Simulation summary

According to r2SCAN, a self-trapped electron polaron in double perovskite Ba2MgO6W has a self-trapping energy of 0.35 eV, a trap level below the conduction band edge of 1.27 eV and a strain energy of the distorted lattice of 0.92 eV.
At the r2SCAN level, a self-trapped hole (STH) in CsLiO4S (Pnma) (remark: The perfect crystal gains by a distortion that a defect or a carrier set off in another calculation, so it is probably unstable at 0 K, and these numbers are for the undistorted form) shows a self-trapping energy of 1.08 eV, an energy level above the valence band maximum of 2.66 eV and a strain energy of the distorted lattice of 1.58 eV.
According to r2SCAN+rVV10, a self-trapped electron polaron in ordered Cd0.5Zn0.5Se (P3m1) (remark: no self-trapped carrier was found) has a self-trapping energy of 0.00 eV.
At the r2SCAN level, a self-trapped hole (STH) in Bi2F2O9Rb2Se3 (Cm) shows a self-trapping energy of 0.72 eV, an energy level above the valence band maximum of 1.83 eV and a strain energy of the distorted lattice of 1.11 eV.
According to r2SCAN, a self-trapped hole (STH) in monoclinic Cu2S3Si (Cc) (remark: no self-trapped carrier was found) has a self-trapping energy of 0.00 eV.
According to r2SCAN+rVV10, a self-trapped electron in BaMg5Bi4 (P-3m1) (remark: no self-trapped carrier was found) has a self-trapping energy of 0.00 eV.
At the r2SCAN level, a self-trapped electron polaron in Mg2SSe2Zn (Cmc2_1) (remark: no self-trapped carrier was found) shows a self-trapping energy of 0.00 eV.
According to r2SCAN, a self-trapped electron polaron in Cs2O9P2U (Pmmn) has a self-trapping energy of 0.92 eV, a trap level below the conduction band edge of 1.80 eV, a strain energy of the distorted lattice of 0.88 eV and a hopping barrier of 0.32 eV.